Computed values

We ran r²SCAN+rVV10 on a (0001) slab of hexagonal F3P (P63mc) and found that its surface energy is 0.18 J/m2.
When the (131) surface of Y2ZrN3 (C2/m) is calculated with r²SCAN, the surface energy is 1.28 J/m2.
When a (110) slab of tetragonal B2La3N3Ni2 (I4/mmm) (no spin) is calculated with r²SCAN, the surface energy is 1.07 J/m2.
When a (310) slab of tetragonal CdCsRbSnTe4 (P-42c) is calculated with r²SCAN+rVV10, the surface energy is 0.38 J/m2.
When a (100) slab of cubic N2ScTi (Fd-3m) is calculated with r²SCAN, the surface energy is 1.43 J/m2.
When a (311) slab of cubic Cu4MnY (F-43m) is calculated with r²SCAN, the surface energy is 1.51 J/m2.
When a (101) slab of monoclinic O4TiW (P21/m) is calculated with r²SCAN, the surface energy is 0.78 J/m2.
We ran r²SCAN+U on a (111) slab of double perovskite Ba2NiO6W (remark: may be polar) and found that its surface energy is 1.70 J/m2.
We ran r²SCAN on a (110) slab of orthorhombic BeGeN2 (Pna21) (remark: may be polar) and found that its surface energy is 2.24 J/m2.
We ran r²SCAN on a (230) slab of orthorhombic HgO4Zn3 (Pmn21) and found that its surface energy is 0.88 J/m2.
We ran r²SCAN on a (100) slab of tetragonal Ag2BeGeS4 (I-4) and found that its surface energy is 0.60 J/m2.
We ran r²SCAN on a (10-10) slab of hexagonal AlSb (P63mc) and found that its surface energy is 0.73 J/m2.
We ran r²SCAN on the (102) surface of CuAlS2 (P-42c) and found that its surface energy is 0.74 J/m2.
We ran r²SCAN on the (110) surface of Cs4SnO4 (C2/c) and found that its surface energy is 0.29 J/m2.
When a (110) slab of cubic BGaSc3 (Pm-3m) is calculated with PBEsol, the surface energy is 1.41 J/m2.
When the (310) surface of Sc3HfTc2Al2 (Pn-3m) is calculated with r²SCAN, the surface energy is 2.04 J/m2.
When a (010) slab of orthorhombic BiO10Ta3 (Pmm2) is calculated with r²SCAN (remark: may be polar), the surface energy is 0.74 J/m2.
When a (41-50) slab of rhombohedral PdTe (R3m) is calculated with r²SCAN, the surface energy is 0.52 J/m2.
When a (101) slab of triclinic Ba2HfLa2N2O10Ti3 (P1) is calculated with r²SCAN (remark: may be polar), the surface energy is 1.13 J/m2.
We ran r²SCAN on a (013) slab of orthorhombic IrRhSb2TaY (I212121) (remark: may be polar) and found that its surface energy is 1.72 J/m2.
We ran r²SCAN on a (11-1) slab of monoclinic B5ThY (Pc) and found that its surface energy is 1.54 J/m2.
When a (110) slab of orthorhombic As2Ga2Ge (Imm2) is calculated with r²SCAN+rVV10, the surface energy is 1.01 J/m2.
When a (211) slab of A15 GeTa3 (Pm-3n) is calculated with r²SCAN, the surface energy is 2.04 J/m2.
We ran r²SCAN on a (110) slab of cubic Fe3Rh (Fm-3m) and found that its surface energy is 2.41 J/m2.